r2SCAN+rVV10 predicts that a free-standing (101) slab of polar orthorhombic (Pca21) ZrO2 with 8 cation layers (c as the polar axis, biaxial strain of +1.5%, no adsorbates) (remark: not checked against measurements; it may have no barrier to the lower form; only metastable; the k-mesh can miss a band edge) has an electron affinity (from the bulk band edge, polarization's positive face) of 1.54 eV and an electron affinity (from the bulk band edge, polarization's negative face) of 2.80 eV.
one-shot HSE06 on r2SCAN+rVV10 orbitals and geometries gives a free-standing (101) slab of tetragonal (P42/nmc) Hf0.5Zr0.5O2 with 10 cation layers (pristine surface, alternating planes of hafnium and zirconium, indexed using lattice parameters 3.6, 3.6 and 5.2 Å) (remark: not checked against measurements; the k-mesh can miss a band edge) an electron affinity (from the bulk band edge, mean of both faces) of 2.27 eV.
r2SCAN+rVV10 gives a freestanding (100)-oriented nonpolar Pbcn HfO2 thin film with a thickness of 6 cation layers (each surface loses 1 O per 30 Å² cell and gains 2 F per O lost, hkl referred to a 4.9 × 5.7 × 5.2 Å cell) (remark: not checked against measurements; the k-mesh can miss a band edge) an electron affinity (from the bulk band edge, mean of both faces) of 3.48 eV.